Calculated properties

Calculations on Ag<sub>2</sub>B (P6<sub>3</sub>/mmc, #194) with r²SCAN yield a ρ(300 K) of 11 μΩ-cm. With PBEsol, we obtain for V<sub>2</sub>Ti<sub>2</sub>CN (Imm2, #44) a ρ(300 K) of 30 μΩ-cm. With r²SCAN, we obtain for Al<sub>2</sub>Cu<sub>2</sub>Pd<sub>2</sub>TiHf (P-4m2, #115) a ρ(300 K) of 41 μΩ-cm. With r²SCAN, we obtain for Ru<sub>6</sub>Hf<sub>2</sub>C (Fm-3m, #225) a ρ(300 K) of 19 μΩ-cm. With r²SCAN, we obtain for AgRhRu<sub>4</sub> (P-6m2, #187) a ρ(300 K) of 15 μΩ-cm. Calculations on TaZr<sub>2</sub>Si<sub>2</sub> (P4/mbm, #127) with PBEsol yield a ρ(300 K) of 14 μΩ-cm. With r²SCAN, we obtain for Cu<sub>2</sub>MgBa (R3m, #160) a ρ(300 K) of 27 μΩ-cm. Calculations on Al<sub>7</sub>Cu (P4/mmm, #123) with PBEsol yield a ρ(300 K) of 5 μΩ-cm.